## Ca2PbSnCl8 [P2/m]
r2SCAN+rVV10 shifted to the HSE06 gap results
E_onset (direct absorption, α = 1/μm): 4.29 eV
calculated absorption onset energy minus bandgap: 0.27 eV
E_onset (direct absorption, α = 10/μm): 4.67 eV
linear absorption coefficient (direct transitions, 589 nm): 0.00 per μm
maximum theoretical PV efficiency for a 0.5-micrometer-thick absorber (direct absorption only): 0.0 %

## LiTi2As3O12 [No. 167]
r2SCAN shifted to the HSE06 gap results
E_onset (direct absorption, α = 1/μm): 4.78 eV
calculated absorption onset energy minus bandgap: 0.50 eV
E_onset (direct absorption, α = 10/μm): 5.00 eV
linear absorption coefficient (direct transitions, 589 nm): 0.00 per μm
maximum theoretical PV efficiency for a 0.5-micrometer-thick absorber (direct absorption only): 0.0 %

## Ga2SrI8 [No. 12]
r2SCAN+rVV10 shifted to the HSE06 gap results
E_onset (direct absorption, α = 1/μm): 3.40 eV
calculated absorption onset energy minus bandgap: 0.14 eV
E_onset (direct absorption, α = 10/μm): 3.77 eV
linear absorption coefficient (direct transitions, 589 nm): 0.00 per μm
maximum theoretical PV efficiency for a 0.5-micrometer-thick absorber (direct absorption only): 1.7 %

## Hf2P2O12S [No. 9]
r2SCAN shifted to the HSE06 gap results
E_onset (direct absorption, α = 1/μm): 6.96 eV
calculated absorption onset energy minus bandgap: 0.06 eV
E_onset (direct absorption, α = 10/μm): 7.20 eV
linear absorption coefficient (direct transitions, 589 nm): 0.00 per μm
maximum theoretical PV efficiency for a 0.5-micrometer-thick absorber (direct absorption only): 0.0 %